Calculated properties

Calculations on SiClCH3* → CH3* + SiCl* on Si-terminated tetragonal MoSi2(112) with harmonic transition-state theory on r2SCAN+rVV10//rev-vdW-DF2 (remark: the same calculation in rev-vdW-DF2 missed its lab check on barriers) yield a log10 of the forward rate constant in s⁻¹ at 200 °C of -0.9, a log10 of the forward rate constant in s⁻¹ at 300 °C of 1.4 and a log10 of the forward rate constant in s⁻¹ at 400 °C of 3.1. With harmonic transition-state theory on RPBE//rev-vdW-DF2, we obtain for the surface reaction HCOO_ads → CO2_ads + H_ads on single-crystal Mo(321) a log10 of the forward rate constant in s⁻¹ at 200 °C of 1.6, a log10 of the forward rate constant in s⁻¹ at 300 °C of 3.6, a log10 of the forward rate constant in s⁻¹ at 400 °C of 4.9 and a log10 of the reverse rate coefficient in s⁻¹ per surface site at 300 °C, for unit coverages of the reacting species of 2.5.